Calculated properties

## CH3C(CH)CH3 adsorbed on Si-terminated Mo5Si3(110)
optB88-vdW//rev-vdW-DF2 results
remark: the same calculation in rev-vdW-DF2 missed its lab check
formation energy ΔEf with respect to gaseous CH₄ and H₂: 2.63 eV

## aqueous Si-C bond scission in Si(OSiH₃)₂(OH)-CH₃ (low-k OSG cluster model) by 2 HF, 1 M pre-complexed etchant, +3 explicit H2O, associative route
PBE0-D3(BJ)/SMD//B3LYP-D4 results
remark: this method missed its lab check
Gibbs free energy barrier at 25 °C (largest rise from the reactants or any preceding minimum): 173.8 kJ mol⁻¹
per-bond log10 TST rate (rate in s⁻¹) for 1 M preassociated etchant at T = 25 °C: -17.7

## the gas-phase protolysis Mo(CH3O)2Cl3 + CH3OH → Mo(CH3O)3Cl2 + HCl
ωB97M-V//ωB97X-D3(BJ) results
Eckart tunneling coefficient of the highest-lying transition state at 100 °C: 1
Eckart tunneling coefficient of the highest-lying transition state at 200 °C: 1
Eckart tunneling coefficient of the highest-lying transition state at 300 °C: 1
Eckart tunneling coefficient of the highest-lying transition state at 400 °C: 1

## zinc blende SiGe in No. 216, Ta-on-Si substitution, an ordered alloy, charge -1, spin 1, about Td symmetry, nucleus: Si with 4 Ge at 2.39 to 2.40 Å, 7.87 Å from the atom with the most spin, mean of 12 alike
HSE06 results
remark: the isotropic part lacks core polarization
A_iso(²⁹Si): -1.29 MHz
anisotropic part b of the silicon-29 hyperfine interaction (where A∥ = a + 2b): 0.07 MHz

## isolated Na adatom on clean anatase TiO₂(101)
PBEsol results
remark: the same calculation in r2SCAN+rVV10 missed its lab check on metal adatoms
energy of adsorption from the free atom (negative for stable adsorption): -2.604 eV

## bare rutile SnO2(110), ordered monolayer of the sulfonic acid C6H6O3S (R-SO3H → RSO3* + H*, R = phenyl, H* on a surface anion)
rev-vdW-DF2 results
remark: this kind of calculation missed its lab check; sensitive to the slab's thickness; at one density or more, not every molecule is bonded to the surface
coverage Γ of lowest E per molecule (tested at 2.33, 3.11 and 4.66): 2.33 molecules/nm²

## AlMo₃ in No. 223, Zr diffusing by the vacancy mechanism, substitutional on the Mo site, paired with V_Mo
optB86b-vdW on r²SCAN geometries results
remark: not checked against measurements
binding energy of the solute–vacancy pair (positive values mean binding): 0.64 eV

## Si(100)-2×1 saturated with coadsorbed OH and H (one pair per dimer, all OH on one side of the row), reaction O-H* + O-GaMe2* → (O)2GaMe* + CH4 (later ligand exchange; following O-H* + GaMe3 → O-GaMe2* + CH4; the grafted Ga is bonded to one O and one OH of the surface), cell area 1.18 nm²
r²SCAN+rVV10 results
remark: its k-points omit Γ, so the gap may be too wide
top of the slab's occupied states referenced to vacuum before the step: -4.84 eV
vacuum-referenced LUMO level of the slab prior to the reaction: -3.32 eV
highest occupied orbital energy E_HOMO of the reacted slab (vacuum level at zero, any gaseous product desorbed): -4.61 eV

## NiAl in Pm-3m, Y on Ni's site, rich limits set by the pure elements or spontaneous vacancies, ignoring other compounds
PBEsol on r²SCAN geometries results
remark: not checked against measurements; may not be converged with the cell's size
dissolution energy of Y from bulk Y (Ni-rich): 3.76 eV
dissolution energy of Y from bulk Y (Al-rich): 2.64 eV

## the reaction ScBr* + H* → Sc* + HBr* on Sc/Si-terminated ScSi(010) (axes c < a < b)
optB88-vdW//rev-vdW-DF2 results
remark: the same calculation in rev-vdW-DF2 missed its lab check; the path's real top is probably higher; a lower minimum lies just before the saddle; only an estimate, as no saddle converged; the top lies below the separated reactants or products
ΔE‡ from the separately adsorbed reactants: 3.16 eV

## atomic I adsorbed on Si-terminated NiSi2(111) precovered with 8.7 Cl per nm², 1.15 nm² cell
optB88-vdW//rev-vdW-DF2 results
remark: the same calculation in rev-vdW-DF2 missed its lab check on clean surfaces; the surface itself rearranges; the layer rearranges into a higher form than its reference, and a lower one may exist
adsorption energy E_ads (negative = bound): -1.24 eV
ΔE_ads relative to the clean surface (positive = weaker adsorption): 1.29 eV

## first transition state in the aqueous cleavage of the Si-N bond of Si(SiH3)3-NHSiH3 (a cluster model of silicon-rich nitride) by HF, 3 further explicit waters, etchant at 1 mol/L, associative path; at this point: Si-F forms
ωB97M-V/SMD//B3LYP-D4 results
Wiberg bond index (WBI) for the Si-N bond to the departing group: 0.64
net atomic charge of the silicon centre from intrinsic atomic orbitals: 0.46 e
q_IAO(leaving N): -0.92 e
Wiberg bond index of the forming Si–F bond: 0.16

## antipolar orthorhombic (Pbca) Hf₀.₅Zr₀.₅O₂ doped with 6.25 cat.% Ag, charge-compensated by oxygen vacancies on 4.69% of the O sites, fully relaxed Hf₁₅Zr₁₅Ag₂O₆₁ supercell, one special quasi-random structure
HSE06 on r²SCAN+rVV10 geometries results
remark: not checked against measurements
highest occupied level relative to that of the polar Pca2_1 phase, aligned at the anions: -0.15 eV
conduction-band offset relative to the polar Pca21 phase (anion-aligned): -0.08 eV

## HfZrO₄ (HZO) in No. 7, Al-on-Zr substitution adjacent to a W-on-Hf substitution, polar orthorhombic phase, Hf and Zr in alternate (001) planes, charge -1, spin 1, about C1 symmetry, nucleus: Hf with 7 O at 2.05 to 2.24 Å, 3.46 Å from the atom with the most spin
PBEsol on HSE06 geometries results
remark: hardly checked against measurements for such a metal; the isotropic part lacks core polarization
isotropic component of the ¹⁷⁷Hf hyperfine tensor: 7.76 MHz
¹⁷⁷Hf dipolar HFC A_dip (A∥ = A_iso + 2A_dip): 0.34 MHz

## P vacancy near the pseudomorphic In₀.₅Ga₀.₅As/InP(001) interface, depth 2.3 Å in InP from interface 1, 4 In nearest neighbours
HSE06 results
remark: one site in one model
integrated spin density in charge state -1: 0.00 Bohr magnetons
d_min(In–In) across the vacancy, q = -1: 3.08 Å

## La-doped m-HfO₂ (P21/c, 12.5% cation substitution, charge-compensating vacancies at 3.12% of O sites, dopants sequentially filling neighboring cation planes normal to the polar-phase b axis), Hf₂₈La₄O₆₂ periodic cell, no epitaxial constraint, relaxed lattice
HSE06 results
remark: not checked against measurements
shortest pseudocubic lattice parameter: 5.203 Å
median of the three pseudocubic lattice parameters: 5.208 Å
longest pseudocubic lattice parameter: 5.345 Å

## gaseous IrMeCl3, name: trichloro(methyl)iridium
binary-encounter-Bethe (BEB) theory on G0W0 levels//ωB97X-D3(BJ) results
remark: not checked against measurements
total ionization cross section at an incident electron energy of 10 eV: 0.0915 Å²
total ionization cross section at an incident electron energy of 12 eV: 0.725 Å²
total ionization cross section at an incident electron energy of 15 eV: 3.14 Å²
total ionization cross section at an incident electron energy of 20 eV: 7.94 Å²
total ionization cross section at an incident electron energy of 30 eV: 14.2 Å²
total ionization cross section at an incident electron energy of 50 eV: 19.0 Å²

## pre-reaction complex of the gas-phase protolysis GeCl(OH)₃ + H₂O → Ge(OH)₄ + HCl, 2S+1 = 1
ωB97X-D3(BJ) results
separation of the hydrogen and chlorine atoms between which the reaction forms a bond: 4.23 Å
hydrogen-chlorine bond order from Mayer analysis for the bond that the reaction forms: 0.00

## adlayer of CuCp on Al/Cu-terminated η2-CuAl(001) (axes b < c < a), supercell area of 1.23 nm²
optB88-vdW//rev-vdW-DF2 results
remark: not checked against measurements
average formation energy per adsorbate with respect to solid Cu, CH₄ gas and H₂ gas, 0.8 adsorbates/nm²: 5.23 eV
average formation energy per adsorbate with respect to solid Cu, CH₄ gas and H₂ gas, 1.6 adsorbates/nm²: 5.11 eV
average formation energy per adsorbate with respect to solid Cu, CH₄ gas and H₂ gas, 2.4 adsorbates/nm²: 5.11 eV
average formation energy per adsorbate with respect to solid Cu, CH₄ gas and H₂ gas, 3.2 adsorbates/nm²: 5.12 eV
average formation energy per adsorbate with respect to solid Cu, CH₄ gas and H₂ gas, 4.1 adsorbates/nm²: 5.52 eV
average formation energy per adsorbate with respect to solid Cu, CH₄ gas and H₂ gas, 4.9 adsorbates/nm²: 5.74 eV

## amorphous In-Ga mixed oxide with a molar In-to-Ga ratio of 2:1, O atom (bonded to 3 In and 1 Ga; 2.87 Å from the defect) at an O vacancy holding one H (charge -1; as H on metal; the missing O was bonded to 3 In and 1 Ga; nearest metals In at 1.9 Å, Ga at 2.1 Å, In at 2.1 Å, In at 2.6 Å and In at 3.3 Å)
LAK on r²SCAN geometries results
remark: such values missed their lab check; a learned potential made the glass; the structure isn't a minimum in HSE06; it may ionize in a larger cell; metals trap two of the electrons, and in HSE06 such forms are almost never as stable as charge +1
NQCC C_Q for ¹⁷O: -3.09 MHz

## gas-phase dissociation ZrCl3(NMe2)⁺ → ZrCl3 + NMe2⁺ (rearranged)
ωB97M-V//ωB97X-D3(BJ) results
remark: not checked against measurements; a structure keeps a stray imaginary mode
dissociation energy (T = 0 K): 1.03 eV

## F-43m InP host with arsenic incorporated at 3.12% of the phosphorus lattice positions (6.1×10²⁰ cm⁻³), periodic impurity array (q = 0), undoped r2SCAN+rVV10 latt. params., w/o SOC
LAK on r²SCAN geometries results
remark: not checked against measurements
relative conduction band velocity at EF assuming one electron per dopant (doped over undoped, with the dopant-array band-folding correction): 1
retained spectral weight (unfolded conduction band, at the level for 1 electron/dopant): 100 %
As character of the conduction band at the Fermi level corresponding to one electron per dopant: 1.2 %
fraction of the conduction band on the replaced host atom prior to doping, at the filling level for one electron per dopant: 1.3 %

## second intermediate in the aqueous cleavage of the Zr-O bond of ZrF3-OSi(OH)3 (a cluster model of a silicate of Zr) by HF, 3 further explicit waters, etchant at 1 mol/L, a path on which the metal first binds the new group; at this point: with the bond whole and a new group other than water on the metal
B3LYP-D4/C-PCM results
Zr-O bond distance (bond to the leaving group): 2.297 Å

## gaseous Sn(OH)(Me-amd), name: (N,N'-dimethylacetamidinato)(hydroxo)tin
G0W0@ωB97X-D3(BJ)//ωB97X-D3(BJ) results
remark: not checked against measurements
ionisation energy of occupied level 8, counted from the highest, degenerate levels grouped: 13.9 eV
ionisation energy of occupied level 9, counted from the highest, degenerate levels grouped: 14.3 eV
ionisation energy of occupied level 10, counted from the highest, degenerate levels grouped: 14.6 eV
ionisation energy of occupied level 11, counted from the highest, degenerate levels grouped: 14.7 eV
ionisation energy of occupied level 12, counted from the highest, degenerate levels grouped: 15.0 eV
ionisation energy of occupied level 13, counted from the highest, degenerate levels grouped: 15.5 eV